Computed values

tetragonal (P42/nmc) Hf0.5Zr0.5O2 with Er on 6.25% of the cation sites and compensating vacancies on 1.56% of the O sites, clamped to the polar phase's (111) plane at -2% biaxial strain, in its own lowest orientation, one quasi-random Hf15Zr15Er2O63 cell | r²SCAN+rVV10 (remark: the tetragonal cell is distorted, and is tetragonal only on average) | Born effective charge Z* of Er (average): 3.96 e | Born effective charge Z* of Hf (average): 5.22 e | Born effective charge Z* of Zr (average): 5.37 e | Born effective charge Z* of O (average): -2.65 e
polar orthorhombic (Pca21) ZrO2 with Er on 6.25% of the cation sites and compensating vacancies on 1.56% of the O sites, (111) film at +2% biaxial strain, one quasi-random Zr30Er2O63 cell | r²SCAN+rVV10 | Born effective charge Z* of Er (average): 3.94 e | Born effective charge Z* of Zr (average): 5.34 e | Born effective charge Z* of O (average): -2.67 e